Computed values

* CsTlO2 (P63/mmc, No. 194): HSE06 computed electronic band gap 2.19 eV
* Zr2Br3Cl (Pm, No. 6): HSE06 computed electronic band gap 0.59 eV
* Fe2In2Cr7S16 (Pm): r2SCAN computed electronic band gap 0.19 eV
* CeZnAsN (R-3m, No. 166): HSE06 computed electronic band gap 0.85 eV
* Sn2ClF7 (P-4m2): HSE06 computed electronic band gap 3.73 eV
* Li3Al2H8(BH4) (Pnma, No. 62): DD-RSH-CAM computed electronic band gap 9.13 eV
* Mg3ZnS4 (Cmmm, No. 65): r²SCANh computed electronic band gap 2.42 eV
* Cs2WSe4 (Pnma, No. 62): r²SCAN+rVV10 computed electronic band gap 1.79 eV
* LiZn(CO3)(OH) (Pmn21, No. 31): HSE06 computed electronic band gap 5.82 eV
* RbCd4S4Br (P3m1): HSE06 computed electronic band gap 2.37 eV
* LiMn2GaN (P4/mmm, No. 123): r2SCAN computed electronic band gap 0.00 eV
* sodium metaphosphate (P-1, No. 2): r²SCAN0 computed electronic band gap 8.47 eV